DFT results

## Ba₂Mg₁₅Al₂(010) surface (space group C2/m)
r2SCAN+rVV10 results
surface energy: 0.8 J/m²

## Ho2TeS2 (space group P-3m1)
r2SCAN meta-GGA results
bulk modulus: 68 GPa

## MgSnF₆ (magnesium hexafluorostannate) (space group Fm3̄m)
r2SCAN meta-GGA results
bulk modulus: 82 GPa

## Rb₃K₃Zn₄Sn₃Se₁₃(112̄0) surface (space group R3m)
r2SCAN+rVV10 results
remark: perhaps lowered by a distortion
surface energy: 0.3 J/m²